Formula  Symmetry  Case  Theory  Remark  Result
copper oxide Cu2O  Pn-3m  substitutional Sb impurity at the Cu site  HSE06  -  distance from the Sb atom to its nearest neighbour, O (charge +2) 2.13 Å; displacement of the Sb atom from the lattice site (charge +2) 0.01 Å; distance from the Sb atom to its nearest neighbour, O (charge +1) 2.17 Å; displacement of the Sb atom from the lattice site (charge +1) 0.01 Å; distance from the Sb atom to its nearest neighbour, O (charge 0) 2.23 Å; displacement of the Sb atom from the lattice site (charge 0) 0.00 Å
wurtzite BeO  -  substitutional Sb impurity at the Be site  r²SCAN  -  distance from the Sb atom to its nearest neighbour, O (charge +3) 1.88 Å; displacement of the Sb atom from the lattice site (charge +3) 0.23 Å; distance from the Sb atom to its nearest neighbour, O (charge +2) 1.95 Å; displacement of the Sb atom from the lattice site (charge +2) 0.05 Å; distance from the Sb atom to its nearest neighbour, O (charge +1) 2.04 Å; displacement of the Sb atom from the lattice site (charge +1) 0.04 Å
zinc indium gallium oxide ZnInGaO4  R3m  substitutional Sb impurity at the Ga site  r²SCAN  this charge state isn't settled  distance from the Sb atom to its nearest neighbour, O (charge +1) 2.00 Å; displacement of the Sb atom from the lattice site (charge +1) 0.02 Å; distance from the Sb atom to its nearest neighbour, O (charge 0) 2.09 Å; displacement of the Sb atom from the lattice site (charge 0) 0.05 Å
trigonal LiNbO3  -  substitutional Sb impurity at the Li site  HSE06  this charge state isn't settled  distance from the Sb atom to its nearest neighbour, O (charge +4) 1.96 Å; displacement of the Sb atom from the lattice site (charge +4) 0.12 Å; distance from the Sb atom to its nearest neighbour, O (charge +2) 2.19 Å; displacement of the Sb atom from the lattice site (charge +2) 0.11 Å
tetragonal perovskite BaTiO3  -  substitutional Sb impurity at the Ti site  HSE06  the perfect host is probably unstable at 0 K  distance from the Sb atom to its nearest neighbour, O (charge +1) 1.97 Å; displacement of the Sb atom from the lattice site (charge +1) 0.15 Å; distance from the Sb atom to its nearest neighbour, O (charge 0) 1.97 Å; displacement of the Sb atom from the lattice site (charge 0) 0.14 Å; distance from the Sb atom to its nearest neighbour, O (charge -1) 2.01 Å; displacement of the Sb atom from the lattice site (charge -1) 0.03 Å
Zn2SnO4  P4122  Sb on Zn's site, on the 4c site with 4 O neighbours at a mean 1.99 Å  r²SCAN  -  distance from the Sb atom to its nearest neighbour, O (charge +3) 1.89 Å; displacement of the Sb atom from the lattice site (charge +3) 0.01 Å; distance from the Sb atom to its nearest neighbour, O (charge +2) 1.98 Å; displacement of the Sb atom from the lattice site (charge +2) 0.01 Å; distance from the Sb atom to its nearest neighbour, O (charge +1) 2.07 Å; displacement of the Sb atom from the lattice site (charge +1) 0.01 Å
monoclinic Ga2O3  -  substitutional Sb impurity at the Ga site, 4i Wyckoff site, 6 O neighbours, mean distance 2.00 Å  HSE06  -  distance from the Sb atom to its nearest neighbour, O (charge +2) 1.95 Å; displacement of the Sb atom from the lattice site (charge +2) 0.03 Å; distance from the Sb atom to its nearest neighbour, O (charge 0) 2.17 Å; displacement of the Sb atom from the lattice site (charge 0) 0.14 Å
B-Ta2O5  -  substitutional Sb impurity at the Ta site  HSE06  -  distance from the Sb atom to its nearest neighbour, O (charge +2) 1.88 Å; displacement of the Sb atom from the lattice site (charge +2) 0.21 Å; distance from the Sb atom to its nearest neighbour, O (charge +1) 1.93 Å; displacement of the Sb atom from the lattice site (charge +1) 0.19 Å; distance from the Sb atom to its nearest neighbour, O (charge 0) 1.91 Å; displacement of the Sb atom from the lattice site (charge 0) 0.09 Å
Aurivillius-phase SrBi2Ta2O9  Cmc21  Sb on Sr's site  DD-RSH-CAM  this charge state isn't settled  distance from the Sb atom to its nearest neighbour, O (charge +3) 1.96 Å; displacement of the Sb atom from the lattice site (charge +3) 0.66 Å; distance from the Sb atom to its nearest neighbour, O (charge +1) 2.02 Å; displacement of the Sb atom from the lattice site (charge +1) 0.59 Å
dysprosium oxide Dy2O3  Ia-3  substitutional Sb impurity at the Dy site, 8a site, CN = 6 (O), d_avg = 2.28 Å  r²SCAN  -  distance from the Sb atom to its nearest neighbour, O (charge +2) 2.03 Å; displacement of the Sb atom from the lattice site (charge +2) 0.01 Å
alpha-TeO2  P4_12_12  substitutional Sb impurity at the Te site  DD-RSH-CAM  -  distance from the Sb atom to its nearest neighbour, O (charge +1) 1.85 Å; displacement of the Sb atom from the lattice site (charge +1) 0.48 Å; distance from the Sb atom to its nearest neighbour, O (charge -1) 1.95 Å; displacement of the Sb atom from the lattice site (charge -1) 0.07 Å
hafnium zirconium oxide HfZrO4  P2_1  substitutional Sb impurity at the Zr site, atomically ordered alloy  DD-RSH-CAM  -  distance from the Sb atom to its nearest neighbour, O (charge +1) 1.93 Å; displacement of the Sb atom from the lattice site (charge +1) 0.21 Å; distance from the Sb atom to its nearest neighbour, O (charge -1) 2.04 Å; displacement of the Sb atom from the lattice site (charge -1) 0.21 Å
Y3Al5O12 garnet  -  substitutional Sb impurity at the Y site  HSE06  -  distance from the Sb atom to its nearest neighbour, O (charge +2) 2.09 Å; displacement of the Sb atom from the lattice site (charge +2) 0.01 Å; distance from the Sb atom to its nearest neighbour, O (charge 0) 2.33 Å; displacement of the Sb atom from the lattice site (charge 0) 0.02 Å
tungsten oxide WO3  P2_1/c  substitutional Sb impurity at the W site  DD-RSH-CAM  this charge state isn't settled  distance from the Sb atom to its nearest neighbour, O (charge -2) 1.87 Å; displacement of the Sb atom from the lattice site (charge -2) 0.13 Å